DFT results

Compound	Symmetry	System	Functional	Remark	Result
C<sub>2</sub>H<sub>6</sub>Cl<sub>2</sub>STe	P2<sub>1</sub>	-	rVV10	-	frequency of the lowest Γ-point optical mode (negative values denote imaginary frequencies) 39.64 cm^-1
BaSrO<sub>2</sub>	P-6m2	uniaxial strain ∥ [11-20]: -2%	AM05	-	elastic strain energy 2.392 meV per atom; uniaxial stress (tension positive) -2.118 GPa
VNi<sub>5</sub>Cu<sub>2</sub>	I4/mmm	-	DFT (LDA)	doubtful: it includes the strain energy of another functional's geometry	enthalpy of formation -0.1 eV/atom
In<sub>2</sub>Ga<sub>2</sub>PSb<sub>3</sub>	P3m1	-2.4% biaxial strain parallel to (0001)	SevenNet-0 (machine-learned potential)	-	elastic strain energy 6.617 meV per atom; average in-plane stress (σ<sub>xx</sub> + σ<sub>yy</sub>)/2 (tensile > 0) -1.471 GPa
Cu<sub>6</sub>GaSb	Pmm2	-	DFT (LDA)	-	D(E) averaged from about 0.2 eV below to about 0.2 eV above E<sub>F</sub> 0.269 states/eV per atom
Sr<sub>2</sub>Pt<sub>3</sub>LiSb<sub>4</sub>	P-4m2	-	DFT-HSE06	doubtful: it includes the strain energy of another functional's geometry	enthalpy of formation -0.9 eV/atom
Ta<sub>4</sub>WMo<sub>3</sub>	Fmmm	-	MACE-MPA-0 (machine-learned potential)	-	K<sub>0</sub> 276 GPa
tristrontium dibismuthide	R-3	-	DFT-PBEsol	-	K<sub>0</sub> 29 GPa
InPS3	Immm	-	PET-OMat-S (machine-learned potential)	-	atomic volume 27 Å³/atom
MnPt6Ni	P4/mmm	-	DFT-PBEsol	-	calculated E<sub>gap</sub> 0.0 eV
Ag<sub>2</sub>Te<sub>3</sub>	Fdd2	sheared by +3.6% between the [001] and [100] axes	optB88-vdW	-	D(E) averaged from about 0.2 eV below to about 0.2 eV above E<sub>F</sub> 0.070 states/eV per atom
Na<sub>2</sub>BaSrB<sub>2</sub>O<sub>6</sub>	Cm	ε<sub>biax</sub> = +2% in the (100) plane, all other strains zero	PET-OMAD-S (machine-learned potential)	-	elastic strain energy 4.875 meV per atom; average in-plane stress (σ<sub>xx</sub> + σ<sub>yy</sub>)/2 (tensile > 0) 2.941 GPa